* TaNbAs2 [Imm2], (100) in-plane biaxial strain of +1.6%: PBEsol average volume per atom 17 Å^3/atom